Crystal, Case, Functional, Remark, "ΔE_seg (reference: solute at its most stable site in bulk Ru, negative = favourable) [eV]"
"O_i at the asymmetric 70° GB (10 -6 -4 1)/(8 -6 -2 -9), hcp Ru", "site ranked 56 of 137 from the most stable by a learned potential, 0.99 solute atoms per nm²", r2SCAN, not checked against measurements, -1.01